DFT results

* bulk solid GaF3 in R-3c, etch reaction GaF3(s) + H2(g) → GaHF2(g) + HF(g): ωB97M-V//r²SCAN+rVV10 (remark: only r2SCAN+rVV10 has a lab check's verdict) overall reaction energy per atom removed 2.97 eV
* F-covered monoclinic ZrO2(-111), 18.0 F atoms/nm², reaction Zr* + 4 F* + 2 NH3(g) → Zr vacancy + ZrF2(NH2)2(g) + 2 HF(g) at a top Zr atom (originally bonded to 6 F; already out on the surface, 6.4 Å from its lattice site), 1.33 nm² supercell with the surface rebuilt: HSE06-D3(BJ)//r²SCAN+rVV10 (remark: r2SCAN+rVV10 missed its lab check on which materials etch; the surface has many rebuilt forms, and lower ones may exist; the surface is metastable, as it has a lower form) overall reaction energy per atom removed 4.85 eV
* bulk solid LaCl3 in P63/m, etch reaction LaCl3(s) + 2 Htfac(g) → LaCl(tfac)2(g) + 2 HCl(g) (tfac = trifluoroacetylacetonate): ωB97M-V//r²SCAN+rVV10 (remark: only r2SCAN+rVV10 has a lab check's verdict) overall reaction energy per atom removed 2.69 eV
* bulk solid SrF2 in Fm-3m, etch reaction SrF2(s) + HBr(g) → SrFBr(g) + HF(g): ωB97M-V//r²SCAN+rVV10 (remark: only r2SCAN+rVV10 has a lab check's verdict) overall reaction energy per atom removed 4.14 eV
* (001)-oriented SnF4 surface, reaction Sn* + 4 F* + 3 H2(g) → Sn vacancy + SnH3F(g) + 3 HF(g) at a top Sn atom (originally bonded to 6 F), lateral cell area of 1.65 nm²: HSE06-D3(BJ)//r²SCAN+rVV10 (remark: r2SCAN+rVV10 missed its lab check on which materials etch) overall reaction energy per atom removed 4.56 eV
* (111)-oriented CaF2 surface, reaction Ca* + 2 F* + 2 HNMe2(g) → Ca vacancy + Ca(NMe2)2(g) + 2 HF(g) at a top Ca atom (originally bonded to 7 F), lateral cell area of 1.52 nm²: RPBE//r²SCAN+rVV10 (remark: r2SCAN+rVV10 missed its lab check on which materials etch) overall reaction energy per atom removed 8.11 eV
* amorphous form of ZrF4, reaction Zr* + 4 F* + 2 PMe3(g) → Zr vacancy + ZrF4(PMe3)2(g) at a top Zr atom (originally bonded to 6 F), lateral cell area of 1.39 nm²: HSE06-D3(BJ)//r²SCAN+rVV10 (remark: not checked against measurements; one site of one small amorphous model) overall reaction energy per atom removed 1.10 eV
* fluorinated rutile SnO2(110), with 9.3 F per nm², reaction Sn* + 4 F* + 4 SiH4(g) → Sn vacancy + SnH4(g) + 4 SiH3F(g) at a top Sn atom (originally bonded to 5 O and 1 F), 1.29 nm² cell: r²SCAN+rVV10 (remark: this method missed its lab check on which materials etch; sensitive to the slab's thickness; the last uptake includes an O atom's return to its site) overall reaction energy per atom removed 2.88 eV